Computed values

amorphous mixed oxide of indium, gallium and zinc in the atomic proportions 10:1:1, O atom (of a hydroxyl; neighbours Zn at 2.06 Å (which has 4 O), In at 2.24 Å (6 O), In at 2.30 Å (6 O); H at 0.972 Å; 0.97 Å from the defect) at interstitial H (charge -1; as a hydroxyl; nearest metals Zn at 2.5 Å, In at 2.6 Å, In at 2.7 Å, In at 3.4 Å and In at 3.6 Å) | LAK on r²SCAN geometries (remark: such values missed their lab check; a learned potential made the glass; it may ionize in a larger cell; metals trap two of the electrons, and in HSE06 such forms are almost never as stable as charge +1; includes a lasting rearrangement of the glass) | nuclear quadrupole coupling constant C_Q of ¹⁷O -6.66 MHz | η_Q 0.26
CH₃-precovered (6.8 nm⁻²), Al-terminated θ-CuAl₂(001) with adsorbed Al(CH₃)₃, slab area 1.46 × 10⁻¹⁴ cm² per cell | rev-vdW-DF2 (remark: the surface itself rearranges) | adsorbate net charge from Bader charge analysis -0.01 e | adsorption-induced work function change 0.20 eV | largest harmonic frequency of the adsorbed species 3002 1/cm
low-density amorphous InGaZnO₄ (4.75 g/cm³) with one O atom replaced by F, site: O, original bonds: O–Ga 1.86 Å, O–Ga 1.89 Å, O–In 2.23 Å | r²SCAN (remark: a learned potential made the glass; not checked against measurements; one site in one model) | transition level (+/−) below E_c -0.54 eV
Si substituting for Co at the coincidence interface of Si-terminated CoSi2(111) with bcc Ta(110), antisite density one per 1.22 nm², 5:8 coincidence cell, 24.7° rotation, Ta strained by 0.5% and -1.5% | GGA-PBEsol (remark: the same calculation in r2SCAN missed its lab check; an idealized interface, with no sites tried inside the Ta; the conductor would break within itself first) | Rice-Wang change in the work of separation per antisite atom, antisite on the Ta fracture surface (negative if embrittling) -0.51 eV
beta-trisilicon tetranitride [P6₃/m, #176], P incorporated on the N sublattice, at the N site with 3 Si neighbors (average distance 1.73 Å), spin moment 1 μB in the +1 charge state and 0 μB in the 0 charge state, with the 0 charge state in a metastable structure | HISS (remark: one charge is never the lowest (negative U); such barriers missed their lab check, and real ones can be far lower) | classical hole trapping barrier from configuration-coordinate potential energy curves, defect charge 0 before capture 1.10 eV | E_b (Marcus), hole capture, q = 0 0.86 eV
gas-phase dissociation MoCl3(PMe3)2 → MoCl3(PMe3) + PMe3 | r²SCAN-D4//ωB97X-D3(BJ) (remark: not checked against measurements; a ground state's spin is unsure) | bond cleavage energy at 0 K 1.47 eV
amorphous indium zinc oxide with an atomic In:Zn ratio of 1:2, Zn atom (bonded to 4 O; 3.54 Å from the defect) at an O vacancy holding two H (charge +2; as one H on metal and a hydroxyl; the missing O was bonded to 2 In and 2 Zn; nearest metals Zn at 1.9 Å, In at 2.0 Å, In at 2.3 Å, Zn at 3.0 Å and Zn at 3.5 Å) | r²SCAN (remark: not checked against measurements; a learned potential made the glass; without the cell's charged background, about 0.2 eV higher per unit of positive charge; with the core hole its sign may differ) | Zn 1s XPS binding energy shift (initial-state approximation) referenced to the mean of all Zn sites in the defect-free film -0.11 eV | initial-state contribution to the Zn 1s binding energy shift, referenced to the same atom with no defect present -0.08 eV
the reaction SiH2I2* → SiHI2* + H* on Co/Si-terminated CoSi2(110) | optB88-vdW//rev-vdW-DF2 (remark: the same calculation in rev-vdW-DF2 missed its lab check; it probably has a faster way to split; no saddle was found on the path) | activation energy along the proposed path, from the adsorbed reactant 0.17 eV | E_max(proposed path) − E(gas-phase reactant) -0.86 eV